Calculated properties

At the GFN1-xTB (tight binding) level, Ir7Sn [Fm-3m, #225] shows a softest optical mode frequency at q = 0 (negative if unstable) of 83.64 1/cm. At the DFT-LDA level, HfVSn2S8 [P3m1, #156] (+1% biaxial strain parallel to (0001), zero out-of-plane strain) shows a density of states within about 0.4 eV of the Fermi energy of 0.267 states/eV per atom, an electron spin polarization in an energy window around EF of 73.68 % and a largest on-site spin moment of 1.129 μB. At the r2SCAN meta-GGA level, SrCdH4F8 [F222] (remark: doubtful) shows a hole effective mass mh* harmonically averaged over directions of 3.259 m_e. According to DFT-LDA, Mn3Au11 [C2/m, #12] has a density of states within about 0.4 eV of the Fermi energy of 0.345 states/eV per atom, an electron spin polarization in an energy window around EF of -13.84 % and a largest on-site spin moment of 3.851 μB.